DFT results

rev-vdW-DF2 run on Hf5Te4(110) surface in I4/m, 15.0 Å thick finished: computed bandgap = 0.00 eV
r²SCAN run on Ba2LaRh(100) surface in P4/nmm, 10.2 Å thick finished: computed bandgap = 0.00 eV